ωB97M-V/SMD//B3LYP-D4 with no outer waters predicts that [Sn(NH2OH)(OH)(H2O)2]⁺(aq) (distorted seesaw, singlet, ligand bound by 1 O on N, protonated at amine N; ligand, in any protonation state: hydroxylamine) has an intrinsic atomic orbital charge on Sn of 1.13 e, an intrinsic atomic orbital charge on the NH2OH ligand of 0.20 e, a mean intrinsic atomic orbital charge per water ligand of 0.12 e, an intrinsic atomic orbital charge on the hydroxide ligand of -0.56 e and an intrinsic atomic orbital charge on the most positive H of 0.428 e. RPBE on rescaled r2SCAN geometries predicts that a free-standing 0.43 nm thick (111) film of RhAl [Pm-3m] (5 atomic layers, both faces Al-terminated) (remark: this method missed its lab check on elements' work functions) has a work function of 4.44 eV.